DFT results

Task: estimate the HSE06@PBE result for the (11-20) surface of Li2TaSbO6 [R-3] (7.8 Å film).
Answer: ionization energy 8.51 eV

Task: estimate the r2SCAN+D4 result for the AlB₂P₃ (110) surface [Cmc2₁] (slab thickness = 15.5 Å).
Answer: ionization energy 5.17 eV

Q: What does revTPSS give for an atomically thin sheet of BiSnSbTe₄ [R3m] (thickness of 2 layers) (remark: doubtful)?
A: The ionization energy is 4.91 eV.

Task: estimate the HSE03 result for the (11-20) surface of B2PSb [P3m1] (6.9 Å film).
Answer: ionization energy 5.08 eV

Task: estimate the revPBE result for the (010) surface of In3AlP4 [Cm] (10.3 Å film).
Answer: ionization energy 5.18 eV

Task: estimate the PBE result for an atomically thin sheet of ordered In₀.₅Ga₀.₅Se (remark: doubtful).
Answer: ionization energy 5.98 eV

Task: estimate the PBE0@PBE result for the tetragonal ZrO₂ (100) surface (slab thickness = 7.2 Å).
Answer: ionization energy 7.45 eV

In experiments on SnO (P4/nmm), the ionisation energy is 4.65 eV (film, p-type, measured in air, photoelectron spectroscopy in air).
Task: estimate the LDA result for an atomically thin sheet of SnO [Pmn2₁] (thickness of 3 layers).
Answer: ionization energy 5.27 eV

Task: estimate the PBE+D3 result for an atomically thin sheet of ordered InSe₀.₅S₀.₅ [R3m] (thickness of 3 layers) (remark: doubtful).
Answer: ionization energy 5.96 eV

Q: What does PBE+D3 give for the ordered Mg₀.₂Cd₀.₄Zn₀.₄Te (010) surface [Imm2] (slab thickness = 8.9 Å)?
A: The ionization energy is 5.24 eV.

Task: estimate the PBE+D3(BJ) result for the ordered Mg₀.₆Zn₀.₄O (010) surface [Immm] (slab thickness = 8.6 Å).
Answer: ionization energy 5.19 eV

Q: What does HSE06 give for the rosiaite-type PbSb₂O₆ (112̄0) surface (slab thickness = 10.8 Å)?
A: The ionization energy is 8.14 eV.

Task: estimate the PBEsol result for the (010) surface of Ga3AlPAs3 [Cm] (9.9 Å film).
Answer: ionization energy 5.11 eV

Q: What does PBE+D3(BJ) give for an atomically thin sheet of Sn₃SeS₅ [R3] (thickness of 2 layers) (remark: doubtful)?
A: The ionization energy is 6.65 eV.

As measured, MgO (Fm-3m) has an ionisation energy of 6.7 eV (MIES).
Task: estimate the rSCAN result for the MgO (001) surface (slab thickness = 6.3 Å).
Answer: ionization energy 5.53 eV

Q: What does PBEsol give for the (100) surface of Cu2NCl [C2] (9.5 Å film)?
A: The ionization energy is 5.70 eV.

Task: estimate the PBE result for the (010) surface plane of shcherbinaite (V₂O₅) (slab thickness = 11.5 Å).
Answer: ionization energy 6.58 eV

Task: estimate the r²SCAN result for a sheet of BAs [P63/mmc] (1 layer).
Answer: ionization energy 5.13 eV

Q: What does LDA give for the 4H-SiC (101̄0) surface (10.7 Å film with H-terminated surfaces)?
A: The ionization energy is 5.16 eV.

Task: estimate the BLYP result for the ordered PbS₀.₅Se₀.₂₅Te₀.₂₅ (112̄0) surface [R3m] (slab thickness = 4.4 Å).
Answer: ionization energy 4.46 eV

Task: estimate the PBE0@PBE result for a sheet of PtO2 [P63mc] (5 layers) (remark: doubtful).
Answer: ionization energy 8.45 eV

Experiment gives KF (Fm-3m) an ionisation energy of 10.44 eV (photoelectric threshold).
Q: What does HSE06@PBE give for the (110) surface of KF [Fm-3m] (20.6 Å film)?
A: The ionization energy is 7.43 eV.

Q: What does PBEsol+D3(BJ) give for the ordered Ga₀.₅Al₀.₅P₀.₅Sb₀.₅ (112̄0) surface [P3m1] (slab thickness = 8.2 Å)?
A: The ionization energy is 5.09 eV.

Task: estimate the PBEsol result for the Ca₄AsSbO (100) surface [I4mm] (slab thickness = 9.1 Å).
Answer: ionization energy 2.78 eV